Compound	Space group	Method	Remark	Magnetic moment [μB/atom]	measured
Pt3Zn5Sn2	P63/mmc	DFT-r2SCAN	-	0.0	-
Ni₃PdPt₂	P4/mmm, tetragonal	DFT-r2SCAN	-	0.6	-
Mg2VSe4F	P21	r²SCAN+rVV10	the magnetic order is undecided	0.1	-
BaCo₈RuSi₄	I4/mcm, tetragonal	DFT-r2SCAN	the magnetic order is undecided	0.6	-
Al₃VO₇	C2, monoclinic	DFT-r2SCAN	-	0.0	-
MgAlPO	Pca2₁, orthorhombic	r²SCAN+rVV10	-	0.0	-
NbV₄Ga₃	Im3̄m, cubic	DFT-r2SCAN	-	0.0	-
NaCaGd₂Y₃O₅Br₂Cl₄	Cm, monoclinic	DFT-HSE06	-	0.0	-
TlBaF5	C2/c	r²SCAN+rVV10	-	0.0	-
Y₂Cu₅Bi	P2₁/m, monoclinic	DFT-r2SCAN	-	0.0	-
BaPbAc₂Ni₂Ru₂O₁₂	R3̄, rhombohedral	DFT-r2SCAN	the magnetic order is undecided	0.1	-
Ta₃WMoB₅O₂₀	I4₁md, tetragonal	DFT-HSE06	the magnetic order is undecided	0.0	-
LuFe₄B	P6/mmm, hexagonal	DFT-r2SCAN	-	1.4	saturation moment per atom = 0.87 μB (CeCo4B type, 4.2 K)
YWN₃	R3c, rhombohedral	DFT-r2SCAN	-	0.0	-
Mg₂Al₄ZrTiN₈	P1, triclinic	DFT-r2SCAN	-	0.0	-
YNiZn₄	Cmcm, orthorhombic	DFT-r2SCAN	-	0.0	-